Calculated properties

formula & space group & theory & formation energy [eV per atom] \\
\hline
GaB$_{2}$N$_{2}$P & I-4m2, no. 119 & DFT (PBEsol) & -0.40 \\
Rb$_{2}$SeCl$_{4}$Br$_{2}$ & I4/mmm, no. 139 & DFT (PBEsol) & -1.17 \\